Computed values

When a (001) slab of RhCu (I41/amd) (film 11.1 angstroms in thickness) is calculated with r2SCAN meta-GGA, the work function is 5.0 eV.
When a (100) film of SrScP (approximately 10 Å thick, indexed in the unit cell of the ordered structure) is calculated with HSE06 hybrid DFT, the work function is 3.1 eV.
We ran r2SCAN meta-GGA on a (100) slab of Pt2PdNi6 (P42/mnm) (film 7.7 angstroms in thickness) and found that its work function is 4.5 eV.
When a (010) slab of ordered InP0.5Sb0.5 (P21/m) (film 11.0 angstroms in thickness) is calculated with WC, the work function is 4.1 eV.
We ran DFT (PBEsol) on a (110) film of MgYPdAu (thickness ≈ 12 Å, Zn substituted for the outermost Au) and found that its work function is 3.4 eV.
We ran r2SCAN+SOC on a (001) slab of Ti4Pd4Zn (I4/mmm) (film 7.6 angstroms in thickness) and found that its work function is 4.1 eV.
When a (010) film of FeCoSi (thickness ≈ 7 Å, Rh substituted for the outermost Co) is calculated with HSE06 hybrid DFT (remark: doubtful), the work function is 4.9 eV.
We ran HSE06 hybrid DFT on a (100) slab of MgPtIn (I4mm) (film 15.6 angstroms in thickness) and found that its work function is 3.9 eV.